Computed values

rhombohedral zirconium tin nitride (Zr2SnN) (R3m) by PET-OMat-S (machine-learned potential) => VRH shear modulus G 69.01 GPa, polycrystalline Young's modulus (Hill) 177.4 GPa, c11 213.4 GPa, c12 95.03 GPa, c13 95.96 GPa, c33 242.5 GPa
tetragonal Sr2SSe (P4/mmm) by AM05 => mean atomic volume 28.6 Å^3/atom
HfTi2Sn (Pmmm) by r2SCAN => ρ(300 K) 50.7 μΩ cm
NaLiIn2O4 (I-4) by LDA (remark: doubtful) => hole effective mass (harmonic mean over directions) 0.991 m_0
rhombohedral potassium strontium phosphide (KSrP) (R-3m) by r2SCAN => formation energy -0.80 eV atom⁻¹
orthorhombic Cs4KClI4 (Immm) by HSE06 => formation energy -1.80 eV atom⁻¹
rhombohedral Ga4Te2SeS (R3m) by LDA => formation energy -0.41 eV atom⁻¹
orthorhombic silver bismuth antimonide (Ag6BiSb) (Pmm2) by r2SCAN => D_calc 10.14 g/cm^3, average distance from each atom to its closest neighbor 2.945 Å, a-axis lattice constant 4.847 Å, length of lattice vector b 6.056 Å, c-axis length 5.457 Å, mean bond length at the Sb site for 12-fold coordination 3.057 Å
orthorhombic cesium sodium hafnium telluride (Cs2Na2HfTe4) (C222) by rev-vdW-DF2 => mean atomic volume 43.1 Å^3/atom
orthorhombic Os-Cu compound OsCu5 (Cmmm) by r2SCAN => formation energy 0.28 eV atom⁻¹
rutile VO2 (P42/mnm) by HSE12s => largest local magnetic moment (spin contribution) 0.887 Bohr magnetons
monoclinic K4AuBr2Cl (P2/m) by r2SCAN => mean bond length between the K site and its 6 nearest neighbours 3.276 Å
In2TeS (Pmn21), +1% uniaxial strain along [001] by PBEsol (remark: doubtful: it relaxed to a cell whose proportions differ from the given one's by over 8%) => mean atomic volume 27.4 Å^3/atom
tetragonal cadmium mercury sulfide (CdHgS2) (P-4m2), at 8 GPa by HSE06 => ΔV/V -10.02 %
zinc-blende GaN (F-43m) by DD-RSH-CAM => calculated energy band gap 3.36 eV; vs measured: band gap 3.3 eV (cubic)
monoclinic La4Se3SPo2 (Cm) by PBEsol => static k value 17.1
tetragonal scandium titanium niobium germanide (Sc2TiNbGe2) (P-4m2) by r2SCAN => formation energy -0.78 eV atom⁻¹
cubic niobium germanide (Nb7Ge) (Pm-3) by HISS => lowest optical phonon frequency at Γ (imaginary shown as negative) 123.4 cm-1
monoclinic VTiCN (P2/m) by PET-OMat-S (machine-learned potential) (remark: without LO-TO splitting) => highest Γ-point phonon frequency 695 cm-1
hexagonal Rh-Al compound RhAl3 (P6_3/mmc) by HSE06 => electronic DOS in a window of about ±0.2 eV centered on the Fermi energy 0.148 states/eV per atom, VRH shear modulus G 64.90 GPa, polycrystalline Young's modulus (Hill) 170.1 GPa, c11 253.7 GPa, c12 161.2 GPa, c13 48.11 GPa
tetragonal Ta-Tl compound Ta3Tl (P4/mmm), at 3 GPa by HISS => calculated energy band gap 0.00 eV
triclinic scandium copper oxide (Sc3CuO6) (P-1) by PBEsol => θD from the mean sound velocity 636.9 K
tetragonal Ba-Mg-Al compound Ba4MgAl (P4/mmm) by HSE06 => lowest optical phonon frequency at Γ (imaginary shown as negative) 26.66 cm-1
tetragonal Ba-Cu-Sn compound BaCuSn (P4/nmm) by r2SCAN => D_calc 6.115 g/cm^3, average distance from each atom to its closest neighbor 2.937 Å, a-axis lattice constant 4.746 Å, c-axis length 7.705 Å, mean bond length between the Ba site and its 10 nearest neighbours 3.539 Å